r²SCAN+rVV10 with HSE06 band edges predicts that a Xe (111)/BaMg$_{2}$Sb$_{2}$ (0001) junction has a valence-band edge of Xe above that of BaMg$_{2}$Sb$_{2}$ of -4.13 eV and a conduction-band edge of Xe above that of BaMg$_{2}$Sb$_{2}$ of 1.67 eV.
r²SCANh predicts that chalcopyrite AgGaTe$_{2}$ has a computed band gap of 1.29 eV. Experimentally, it has a band gap of 1.32 eV (chalcopyrite, 300 K).
DFT-r2SCAN predicts that PtRe on amorphous Al2O3 (remark: a learned potential made the glass) has a work function of the separated electrode of 4.87 eV and a work of adhesion W$_{ad}$ for rigid separation of 1.56 J/m2.
DFT-r2SCAN predicts that Al in contact with AlGaAs$_{2}$ (110) has an energy per unit interface area of 0.970 J/m2.
r²SCAN+rVV10 predicts that Cu(111) on HfN(001) (rock salt structure) has a separation work of 2.86 J/m2, an adhesion work (no more than twice the surface energy of the metal) of 2.86 J/m2, a Young's contact angle of 57.2 ° and an equilibrium interface separation d$_{eq}$ of 2.36 Å.
HSE06 with r²SCAN's spin-orbit shift gives HfSSe on WS2 a computed band gap E$_{g}$ of WS$_{2}$ of 2.04 eV and a computed band gap E$_{g}$ of HfSSe of 1.41 eV.
r²SCAN+rVV10 gives LuRh$_{2}$ (110) grown on HoMg (110) an ideal work of separation (W$_{sep}$) of 3.57 J/m2, a shortest interfacial contact distance of 2.51 Å and a work function difference (LuRh$_{2}$ minus HoMg) of 0.508 eV.
r²SCAN+rVV10 gives RuSi (110) grown on orthorhombic perovskite BaTiO$_{3}$ (010) an ideal work of separation (W$_{sep}$) of 1.41 J/m2, a shortest interfacial contact distance of 1.65 Å and an interfacial dipole shift of 1.40 eV.